First-principles data

* SrCaPd2Ga2 (space group P-3m1): MACE-MPA-0 (machine-learned potential) incompressibility 47 GPa
* Ga9NAs8 (space group No. 157): GGA-PBEsol incompressibility 75 GPa
* Nb8Mn (space group No. 139): GGA-PBEsol incompressibility 191 GPa
* Rh2ZnGe (space group No. 123): GGA-PBEsol incompressibility 205 GPa
* Al2LaPtGa (space group No. 107): GGA-PBEsol incompressibility 100 GPa
* Pd9AlSn2 (space group P-3m1): PET-OMAD-S (machine-learned potential) incompressibility 164 GPa
* Hf2NiAl (space group No. 25): HSE incompressibility 121 GPa
* Al2SnSe (space group No. 122): PET-OMAD-S (machine-learned potential) incompressibility 48 GPa